Ti3CoSi2 (Pnnm), (100) surface, 12.6 Å film; AM05 (remark: doubtful: it includes the strain energy of another functional's geometry); surface energy 2.65 J/m2
(0001)-oriented NiCo surface (R-3m, #166), 8.0 Å thick; MACE-MPA-0 (machine-learned potential); surface energy 1.94 J/m2
(110)-oriented Zr3GeO surface (Cmcm, #63), 6.7 Å thick; HSE (remark: doubtful: it includes the strain energy of another functional's geometry); surface energy 1.89 J/m2
(111)-oriented In2Ni6N surface (Fm-3m, #225), 17.3 Å thick; r2SCAN+rVV10; surface energy 1.63 J/m2
(10-10)-oriented Cu3Pt3Ti2 surface (R32, #155), 6.1 Å thick; HSE12s (remark: doubtful: it includes the strain energy of another functional's geometry); surface energy 1.91 J/m2
(10-11)-oriented Pd3Rh2 surface (R-3m, #166), 9.4 Å thick; mBEEF (remark: doubtful: it includes the strain energy of another functional's geometry); surface energy 1.79 J/m2
Ru4Ni (Immm), (001) surface, 6.5 Å film; HISS (remark: doubtful: it includes the strain energy of another functional's geometry); surface energy 2.80 J/m2
(110)-oriented Ge4SeTe3 surface (P2/c, #13), 10.4 Å thick; GGA-PBEsol (remark: doubtful: the cells may differ in a second way, such as a distortion that only some of them made, so their differences needn't come from the stated change); surface energy 0.28 J/m2
(110)-oriented Mn4TaHf3 surface (P4/mmm, #123), 6.6 Å thick; PET-OMat-S (machine-learned potential); surface energy 2.07 J/m2
(001)-oriented NbTaHf2Ge2 surface (Immm, #71), 14.7 Å thick; N12 (remark: doubtful: it includes the strain energy of another functional's geometry); surface energy 2.08 J/m2
IrGa2O6 (Pnnm), (100) surface, 9.0 Å film; MACE-MPA-0 (machine-learned potential); surface energy 0.45 J/m2
(110)-oriented Ga2AgSc8 surface (C2/m, #12), 8.9 Å thick; GGA-PBEsol; surface energy 1.44 J/m2